- Sn–O bond cleavage in Sn(OH)3-OSn(OH)3 (a cluster model of SnO2) by HCl in aqueous solution, microsolvated by 3 additional H2O, c(preassociated etchant) = 1 mol/L, entering ligand first adds to the metal center: LC-ωPBE-D3(BJ)/SMD//B3LYP-D4 (remark: this method missed its lab check; includes the metal's uptake of water; the metal may hold too few waters; forms with a further bridge, which can be much lower, were left out) relative Gibbs energy of the pre-reactive complex (25 °C, separated reactants as zero) -92.5 kJ/mol, first transition-state free energy with respect to infinitely separated reactants (tin–chlorine bond formation and hydrogen transfer, 25 °C) -67.1 kJ/mol, relative Gibbs energy ΔG of the intermediate (bond uncleaved, incoming non-water group bound to the metal, 25 °C, separated reactants as zero) -130.4 kJ/mol, Gibbs free energy change ΔG on going from the separated reactants to the second TS (Sn–O scission) at 25 °C -82.1 kJ/mol, ΔG of the product complex vs. separated reactants (25 °C) -100.0 kJ/mol
- amorphous SiO2 surface with an OH density of 4.1 nm⁻², reaction O-H* + Mo(PhEt)2 → O-Mo(PhEt)(PhEt·H)* (Mo(PhEt)2 = bis(ethylbenzene)molybdenum) at a full inhibitor layer of acetic acid (bound by AcOH + OH* → C2H3O2* + H2O; 3.4 per nm²), A = 1.45 nm², P = 10 Pa: transition-state theory on optB88-vdW//r²SCAN+rVV10 (remark: not checked against measurements; a spectator ligand has slipped on or left its metal; one patch of a glass that a learned potential made; the slab has a lower form; with estimated vibrations) decadic logarithm of the rate coefficient in s⁻¹ for reaction out of the adsorbed state at 250 °C -5.1
- insertion reaction CuCl + SiF2 → Cu(SiClF2) in the gas phase: PW6B95-D3(BJ)//ωB97X-D3(BJ) (remark: the same calculation in ωB97M-V missed its lab check on transition metals' reaction enthalpies) heat of reaction ΔH at 298 K -178.1 kJ/mol
- Zr (P63/mmc), H_i, another low-energy configuration, H with 6 neighboring Zr, 2.27 Å from the closest Zr site of the perfect crystal: RPBE on rescaled r²SCAN geometries (remark: not checked against measurements) ΔE without ZPE vs. the lowest-energy r2SCAN site (H next to 4 Zr) 0.08 eV
- indium phosphide (InP), Te_P, defects of charge +1 at 1 × 10²⁰ cm⁻³, no scattering by free electrons or holes: HSE06 (partly with r²SCAN force constants) + T-matrix and Boltzmann transport (remark: the same calculation in r2SCAN missed its lab check on dopants that give free carriers; the defect's scattering is probably a little low) phonon thermal conductivity degradation (T = 300 K) 61 %, defect-induced thermal resistivity at 300 K 22 m K/kW
- one Sn-for-Si substitution 4.6 Å deep in NiSi2(111) with Si termination: rev-vdW-DF2 height of Sn relative to the top atomic plane of the clean surface -4.55 Å, Sn displacement from the ideal lattice site 0.06 Å, Sn–Ni nearest-neighbour distance 2.48 Å, Sn–Si nearest-neighbour distance 2.79 Å, Bader charge of the tin atom 0.49 e, maximum displacement of the host atoms 0.19 Å
- amorphous In-Ga-Zn oxide (In:Ga:Zn = 3:1:2), In atom (bonded to 6 O at 2.12 to 2.30 Å), defect-free, quenched sample 4: r²SCAN with semicore states (remark: such values missed their lab check, which had only other elements; a learned potential made the glass) ¹¹⁵In NQCC (C_Q) -88 MHz
- Ni(CH2CHCH2)Cp adsorbed on Ni/Si-terminated NiSi(111): optB88-vdW//rev-vdW-DF2 (remark: the same calculation in rev-vdW-DF2 missed its lab check on binding energies) adsorption free energy in the harmonic approximation at 200 °C and 10 Pa -0.60 eV, adsorption free energy in the harmonic approximation at 300 °C and 10 Pa -0.31 eV, adsorption free energy in the harmonic approximation at 400 °C and 10 Pa -0.02 eV
- Zr5Pb3 (P63/mcm), r2SCAN structure: r2SCAN product of bulk resistivity and electron mean free path for current along a, with constant mean free path 37.8 ×10⁻¹⁶ Ω m², ρλ along the c axis at constant λ 19.6 ×10⁻¹⁶ Ω m², resistivity-mean free path product ρλ in the constant-λ approximation (from the orientationally averaged conductivity) 28.9 ×10⁻¹⁶ Ω m²
- gas-phase reaction CH2CHNH2 → CH2CH + NH2: ωB97M-V//PBE0-D3(BJ) (remark: not checked against measurements) ΔH_rxn at 298 K 432.9 kJ/mol
- Ni (Fm-3m), Be on Ni's site: PBEsol (remark: the same calculation in RPBE missed its lab check) relaxation volume ΔV_rel -2.7 Å³, dE_f/dε for biaxial strain in the (111) plane, tension positive 53 meV/%, strain derivative of the defect formation energy under uniaxial tension along [100] 10 meV/%
- isolated neutral Br–Au diatomic system, lowest-energy electronic state found: scalar-relativistic r²SCAN E(next) − E(lowest) for the electron configurations found at R = 0.35 Å 0.38 eV, E(next) − E(lowest) for the electron configurations found at R = 0.4 Å 0.66 eV, E(next) − E(lowest) for the electron configurations found at R = 0.45 Å 0.38 eV, E(next) − E(lowest) for the electron configurations found at R = 0.6 Å 0.31 eV, E(next) − E(lowest) for the electron configurations found at R = 0.7 Å 0.47 eV
- CH3CCHC(CH3)O adsorbed on the (111) facet of CoSi2 with Si as the terminating layer: optB88-vdW//rev-vdW-DF2 (remark: the same calculation in rev-vdW-DF2 missed its lab check) energy of formation from CH4(g), H2O(g) and H2(g) 4.24 eV
- Ta solute atom at the [0001]-tilt Σ7 (21-30) symmetric GB in hexagonal close-packed Ru, solute concentration at the boundary of 1 atom/0.61 nm²: r2SCAN (remark: this method missed its lab check) lowest segregation energy, referenced to a substitutional site in bulk Ru (negative values favour segregation) -1.02 eV
- additional Cl atom in a-Ta36Si14N50, average over simulation cells, zero-point energy not included: r2SCAN (remark: not checked against measurements; a most stable site has a host atom moved to another place, and a lower one may have been missed; the glass itself settled at a site, which makes this unsure; leaves out a cell with no converged saddle; for H in metallic glasses such barriers are mostly above the measured ones; a learned potential made the glass) activation energy of the diffusion coefficient 4.37 eV
- regular O site near the interface between amorphous In3GaZn2O8 and amorphous Al2O3 on top of it, 1.1 Å into the amorphous In3GaZn2O8 from interface 1, total charge +1, reaction: O-H → H on another O, sought towards the channel's middle: r²SCAN + transition-state theory with a kT/h prefactor (remark: one path at one site in one model; may include a change elsewhere in the stack; not checked against measurements) common logarithm of the forward rate coefficient in s⁻¹, with zero-point correction, at 125 °C -9.6, common logarithm of the forward rate coefficient in s⁻¹, with zero-point correction, at 400 °C -0.2, log10 of the ZPE-corrected reverse rate constant in s⁻¹ at 125 °C 8.4, log10 of the ZPE-corrected reverse rate constant in s⁻¹ at 400 °C 10.5